Formula & Symmetry & Functional & Compression modulus [GPa] \\
\hline
SnSiO4 & Pc & GGA-PBEsol & 35 \\
Heusler LiAg$_2$Sn & - & BLYP & 53 \\